{"formula": "Cu2InAlS2Se2", "sg": "P1", "xc": "DFT-PBEsol", "harmonic average of the effective mass of holes over crystal directions [m₀]": 0.384}
{"formula": "MnZr₄", "sg": "I4/m", "xc": "MACE-MPA-0 (machine-learned potential)", "V/N [Å3/atom]": 20.5}
{"formula": "ordered Sn₀.₅Si₀.₅O₂", "sg": "I-4m2", "xc": "SCAN+rVV10", "harmonic average of the effective mass of holes over crystal directions [m₀]": 2.704}
{"formula": "Ti2Nb2C3", "sg": "C2/m", "xc": "DFT (r2SCAN)", "ΔEf [eV per atom]": -0.87}
{"formula": "Bi₄Co₂LaY", "sg": "P4mm", "case": "(1,1) superlattice", "xc": "MACE-MPA-0 (machine-learned potential)", "ΔEf [eV per atom]": -0.39}
{"formula": "GePtSi", "sg": "P4/mmm", "case": "(2,2) superlattice", "xc": "DFT (r2SCAN)", "DOS near EF (about ±0.4 eV) [states/eV per atom]": 0.325}
{"formula": "S₃Se₃Ta₂Te₂", "sg": "Pm", "case": "(1,1) superlattice", "xc": "DFT-PBEsol", "theoretical density [g/cc]": 6.912, "mean NN distance [Å]": 2.527, "a [Å]": 5.853, "unit-cell edge length b [Å]": 6.373, "lattice constant c [Å]": 6.120, "lattice parameter β (conventional cell) [°]": 91.07}
{"formula": "ordered Mg₀.₇₅Zn₀.₂₅Se", "sg": "P-43m", "xc": "DFT (r2SCAN)", "V/N [Å3/atom]": 25.3}